Simulation summary

* gaseous Sn(CH2Ph)Cl3, name: (benzyl)trichlorotin: ωB97M-V without VV10//ωB97X-D3(BJ) μ 3.39 D
* H + Hf system (two neutral atoms in free space), most stable electronic state found, plus sign indicates excess positive charge on the Hf side: scalar-relativistic r2SCAN dipole moment at R = 1.3 Å 0.72 D, dipole moment at R = 1.4 Å 0.75 D
* gaseous B(SMe)3: PBE0-D3(BJ) electric dipole moment 0.00 D, highest occupied molecular orbital (HOMO) energy -6.80 eV, calculated HOMO-LUMO energy gap 6.47 eV, ZPE 321.6 kJ/mol, standard molar entropy at 298 K 417 J/(mol K), harmonic ν̃ of the most intense IR band 941 cm⁻¹
* La + Hg system (two neutral atoms in free space), most stable electronic state found, plus sign indicates excess positive charge on the Hg side: scalar-relativistic r2SCAN dipole moment at R = 2.6 Å -1.29 D, dipole moment at R = 2.8 Å -1.17 D, dipole moment at R = 3 Å -1.14 D
* an isolated pair of neutral Sb and Re atoms, lowest electronic state found, positive if the Re end is positive: scalar-relativistic r2SCAN dipole moment at R = 0.9 Å -1.10 D, dipole moment at R = 1 Å -0.60 D, dipole moment at R = 1.1 Å -0.33 D, dipole moment at R = 1.2 Å -0.25 D, dipole moment at R = 1.3 Å -0.36 D, dipole moment at R = 1.4 Å -0.69 D
* gaseous MoCpCl(CO), name: carbonylchloro(cyclopentadienyl)molybdenum: ωB97M-V without VV10//ωB97X-D3(BJ) μ 4.27 D
* gaseous ScCp2(NCO): PBE0-D3(BJ) electric dipole moment 4.70 D, highest occupied molecular orbital (HOMO) energy -6.58 eV, calculated HOMO-LUMO energy gap 4.80 eV, ZPE 477.7 kJ/mol, standard molar entropy at 298 K 480 J/(mol K), harmonic ν̃ of the most intense IR band 2325 cm⁻¹
* Si + Br system (two neutral atoms in free space), most stable electronic state found, plus sign indicates excess positive charge on the Br side: scalar-relativistic r2SCAN dipole moment at R = 0.2 Å -0.17 D, dipole moment at R = 0.25 Å -0.78 D, dipole moment at R = 0.3 Å -1.01 D, dipole moment at R = 0.35 Å -0.34 D, dipole moment at R = 0.4 Å -0.24 D, dipole moment at R = 0.45 Å 1.35 D